Within transition-state theory on HSE06-D3(BJ)//r2SCAN+rVV10, the reaction O-H* + HfCp(NMe2)3 → O-Hf(C5H5)(NMe2)2* + HNMe2 (HfCp(NMe2)3 = (cyclopentadienyl)tris(dimethylamido)hafnium) at a full inhibitor layer of butyltrihydroxysilane (bound by Si(nBu)(OH)3 + H* → SiC4H11O2* + H2O; 2.8 per nm²) on a-SiO$_2$ slab with 4.1 surface OH per nm² (1.45 nm² cell, gas at 10 Pa) (remark: not checked against measurements; an unconfirmed saddle; one patch of a glass that a learned potential made; the slab has a lower form; with estimated vibrations) is found to have a log k (base 10, k in s⁻¹) for the surface reaction from the adsorbed state at 250 °C of -3.4. Within transition-state theory on rev-vdW-DF2//r2SCAN+rVV10, the reaction [C4H11N]* + MoCl5 → [C4H11N]·MoCl5 at a full inhibitor layer of butylamine (bound by BuNH2 → C4H11N*; 1.7 per nm²), less one molecule per cell, on a-Si$_3$N$_4$ slab terminated by NH$_2$ (4.3 nm⁻²) and NH (4.3 nm⁻²) (1.16 nm² cell, gas at 10 Pa) (remark: not checked against measurements; its edge-sharing tetrahedra may be unusually reactive; one patch of a glass that a learned potential made; the slab has a lower form; with estimated vibrations) is found to have a log k (base 10, k in s⁻¹) for the surface reaction from the adsorbed state at 400 °C of -2.8. The reaction O-[C5H13O2Si]* + HfCp2Me2 → O-Hf(C5H5)2Me* + [C5H13O2Si]Me* (HfCp2Me2 = bis(cyclopentadienyl)dimethylhafnium) at a full inhibitor layer of trimethoxy(propyl)silane (bound by Si(nPr)(OMe)3 + H* → SiC5H13O2* + CH4O; 2.5 per nm²), less one molecule per cell, on a-HfO$_2$ slab with 6.7 surface OH per nm² (1.19 nm² cell, gas at 10 Pa) was studied in transition-state theory on optB88-vdW//r2SCAN+rVV10 (remark: not checked against measurements; an unconfirmed saddle; one patch of a glass that a learned potential made; with estimated vibrations), where its log k (base 10, k in s⁻¹) for the surface reaction from the adsorbed state at 250 °C equals -10.6.